c-In2O3, Ag_{In} center, indium site of C2 point symmetry, uncharged, [defect] = 1 × 10²⁶ m⁻³
functional: PBEsol (partly with r2SCAN force constants) + T-matrix and Boltzmann transport
remark: the same calculation in r2SCAN missed its lab check; the change in the bonds probably reaches beyond the atoms calculated
κL reduction at 300 K: 5.1 %
added lattice thermal resistivity Δ(1/κL) at 300 K: 4.2 m K/kW

3C-SiC in F-43m, Ti on C's site, charge +2, Ti relaxed off the site, like an interstitial beside a vacancy, no free-carrier scattering, 1e20 defects/cm³
functional: r2SCAN + T-matrix and Boltzmann transport
remark: this method missed its lab check on dopants that give free carriers; the defect's scattering is probably a little low; may not be converged in the phonon mesh
κL reduction at 300 K: 62 %
added lattice thermal resistivity Δ(1/κL) at 300 K: 3.2 m K/kW

MgO in Fm-3m, B on Mg's site, neutral, 1 unpaired electron, B relaxed off the site, 1e20 defects/cm³
functional: PBEsol (partly with r2SCAN force constants) + T-matrix and Boltzmann transport
remark: the same calculation in r2SCAN missed its lab check; leaves out scattering by the defect's spin or reorientation
κL reduction at 300 K: 27 %
added lattice thermal resistivity Δ(1/κL) at 300 K: 6.8 m K/kW

ZnInGaO4 in #160, Fe_{Ga} center, orientationally averaged, ordered configuration, 1×10²⁰ cm⁻³ defects in the +1 charge state with 4 unpaired electrons each, without scattering by free carriers
functional: r2SCAN + T-matrix and Boltzmann transport
remark: this method missed its lab check on dopants that give free carriers; the defect's scattering is probably a little low; leaves out scattering by the defect's spin or reorientation; the change in the bonds probably reaches beyond the atoms calculated; the real, disordered material conducts heat much less well; probably a little high, from the phonon mesh
κL reduction at 300 K: 3.6 %
added lattice thermal resistivity Δ(1/κL) at 300 K: 1.5 m K/kW

wurtzite AlN in #186, Fe_{i} center, +2 charge state, 1 × 10²⁰ defects per cm³, excluding scattering by free carriers, isotropic average
functional: r2SCAN + T-matrix and Boltzmann transport
remark: this method missed its lab check on dopants that give free carriers; the defect's scattering is probably a little low
κL reduction at 300 K: 50 %
added lattice thermal resistivity Δ(1/κL) at 300 K: 2.9 m K/kW

alpha-Al2O3, W_{Al} center, +3 charge state, 1 × 10²⁰ defects per cm³, excluding scattering by free carriers, isotropic average
functional: r2SCAN + T-matrix and Boltzmann transport
remark: this method missed its lab check on dopants that give free carriers; the defect's scattering is probably a little low
κL reduction at 300 K: 40 %
added lattice thermal resistivity Δ(1/κL) at 300 K: 17 m K/kW

Si-I, Cr_{i} center, charge state +1, 5 unpaired electrons, free-carrier scattering neglected, defect concentration 1 × 10²⁰ cm⁻³
functional: HSE06 (partly with r2SCAN force constants) + T-matrix and Boltzmann transport
remark: the same calculation in r2SCAN missed its lab check on dopants that give free carriers; leaves out scattering by the defect's spin or reorientation
κL reduction at 300 K: 47 %
added lattice thermal resistivity Δ(1/κL) at 300 K: 5.2 m K/kW

cubic GaAs, S_{As} center, charge state +1, free-carrier scattering neglected, defect concentration 1 × 10²⁰ cm⁻³
functional: r2SCAN + T-matrix and Boltzmann transport
remark: this method missed its lab check on dopants that give free carriers; the defect's scattering is probably a little low
κL reduction at 300 K: 15 %
added lattice thermal resistivity Δ(1/κL) at 300 K: 4.0 m K/kW